[HSE06-D3//r2SCAN+rVV10] CdMe2 adsorbed on α-cristobalite SiO2(101) with 4.9 single silanols per nm², non-dissociative adsorption, θ = 0.61 nm⁻² (remark: the same calculation in r2SCAN+rVV10 missed its lab check): adsorption energy (negative if bound) = -0.58 eV
[r2SCAN+rVV10//rev-vdW-DF2] N2 adsorbed on the Ir(111) surface precovered with 3.9 × 10^14 NH/cm², supercell area of 1.03 nm² (remark: the same calculation in rev-vdW-DF2 missed its lab check on clean surfaces; the layer rearranges into a lower form than its reference; the search may have missed a lower arrangement of the layer): adsorption energy E_ads (negative = bound) = -0.72 eV, change in adsorbate binding energy from the clean surface (positive = weakened, negative = strengthened) = 0.05 eV